DFT results

We ran r2SCAN on Sn2InNi3(10-10) (space group P6/mmm, no. 191) (nonmagnetic calculation) and found that its work function is 4.46 eV.